Simulation summary

When Rb2Ta4O11 in R-3c is calculated with r2SCANh, the total magnetic moment per atom is 0.0 Bohr magnetons per atom.
We ran r2SCAN meta-GGA on MgCdZn2S4 in I-42m and found that its heat of formation is -1.1 eV/atom.
We ran HSE06 hybrid DFT on Sr$_{2}$Cu$_{2}$HfSe$_{5}$ in C2/m and found that its computed smallest direct gap is 1.05 eV.
When Y$_{4}$InN$_{3}$ in P6$_{3}$/mmc is calculated with r2SCAN meta-GGA, the heat of formation is -1.6 eV/atom.
When CaMn$_{2}$Al$_{10}$ in Fmmm is calculated with r2SCAN meta-GGA, the modulus of rigidity (G) is 53 GPa and the E is 131 GPa.
When scheelite-type AgTcO4 in I41/a is calculated with HSE06 hybrid DFT, the total magnetic moment per atom is 0.0 Bohr magnetons per atom.
When the (001) surface of YAgIn2 in I4/mmm is calculated with r2SCAN meta-GGA, the work function Φ is 4.1 eV.
When As$_{2}$TeSe$_{2}$ in C2/m is calculated with strained cells' stresses (r2SCAN+rVV10), the longitudinal modulus used as AMSET input is 51 GPa.
When AgHg2GaTe4 in I-42m is calculated with HSE06 hybrid DFT, the computed smallest direct gap is 0.60 eV.
We ran r2SCAN meta-GGA on GdAgSn in P63mc and found that its density is 8.78 g/cm^3, its formation energy with respect to competing phases is -78 meV atom⁻¹, its E$_{coh}$ is 4.02 eV/atom and its DOS(E$_{F}$) is 0.12 per eV per atom.
We ran derived from AMSET without the carriers' screening of phonons (r2SCAN's bands fitted to HSE06's, with spin-orbit coupling), and from the phonons' Boltzmann equation (r2SCAN+rVV10) on Bi$_{3}$ScSe$_{6}$ in P2$_{1}$/m and found that its maximum n-type thermoelectric figure of merit at 300 K using the computed κ$_{L}$ is 0.177.
We ran r2SCAN meta-GGA on praseodymium orthovanadate in P2$_{1}$/c and found that its heat of formation is -3.2 eV/atom.